crystal & system & theory & remark & computed band gap (counting any defect levels) [eV] \\
\hline
polar orthorhombic Hf0.5Zr0.5O2 (space group Pca2_1) with 6.25% of the cations replaced by Ge and 6.25% by Ce & stress-free, one quasi-random Hf14Zr14Ge2Ce2O64 cell & r2SCAN & not checked against measurements & 2.3 \\